Simulation summary

Formula	Space group	System	Theory	Remark	Result
BeI3Rb	#12	-	PET-OMAD-S (machine-learned potential)	-	formation energy -1.09 eV per atom
CoGaRhZn	#216	Pb at the Ga position, site fraction 1/8	r²SCAN+SOC	-	density of states within about 0.4 eV of the Fermi energy 0.451 states/eV per atom
CoFe2Ni	#8	neutral Ni vacancy, 36-site supercell, all Δμ = 0 relative to the elemental phases	r2SCAN meta-GGA	doubtful: the cells may differ in a second way, such as a distortion that only some of them made, so their differences needn't come from the stated change	ΔE_f 1.64 eV
Li2O6TeTi	#146	Na at the Li position (3-fold site), site fraction 1/8	SevenNet-l3i5+D3(BJ) (machine-learned potential)	-	ΔE_sub 0.82 eV
Al5AsGaP5	#156	-	WC	-	calculated maximum gap around the Fermi energy 1.160 eV; calculated occupied-unoccupied gap 1.160 eV
Hf2Si (dihafnium silicide)	#140	Nb at the Hf position, site fraction 1/16	optB88-vdW	-	density of states within about 0.4 eV of the Fermi energy 0.447 states/eV per atom
1T-platinum diselenide	#164	-	DFT (PBEsol)	-	density of states within about 0.4 eV of the Fermi energy 0.262 states/eV per atom
CuRbS3U	#63	-	vdW-DF2	-	density of states within about 0.4 eV of the Fermi energy 0.556 states/eV per atom; near-E_F spin polarization 98.71 %; highest spin magnetic moment among all atomic sites 2.012 μ_B
Ag2Cu2TeO6	-	(010) film, about 9 Å thick (on the ordered crystal's own axes), with Cr for the outermost Cu	DFT (PBEsol)	-	net spin moment 0.27 Bohr magnetons per atom
(100)-oriented MgRhZr surface	#129	16.2 Å thick film	r²SCAN+D3(BJ)-ATM	-	workfunction 3.89 eV
Pb2STe	C2/m	-	HISS	-	calculated bandgap energy 1.18 eV
Co3Ge2Zn2	#166	-	MACE-MPA-0 (machine-learned potential)	-	lowest zone-center optical phonon frequency (negative if imaginary) 95.90 cm-1
Ni3Sn	#194	Ga at the Sn position, site fraction 1/6	DFT-LDA	-	density of states within about 0.4 eV of the Fermi energy 0.905 states/eV per atom
2H-NbTe2	P63/mmc	-	DFT-LDA	-	density of states within about 0.2 eV of the Fermi energy 0.823 states/eV per atom
ordered Hf0.5Ti0.5ZrO	#6	-	HSE06 hybrid DFT	-	density of states within about 0.4 eV of the Fermi energy 0.246 states/eV per atom; Hill shear modulus 113.3 GPa; Hill-averaged Young's modulus 282.0 GPa; ΔE_mix vs. P3m1 HfZrO and P3m1 TiZrO 8.762 meV atom⁻¹; Poisson's ratio ν_H in the Hill approximation 0.244; longitudinal acoustic velocity (polycrystalline average) 6.369 km s⁻¹
(10-10)-oriented GeNbTi surface	#189	17.8 Å thick film	DFT (PBEsol)	-	surface energy 2.46 J m⁻²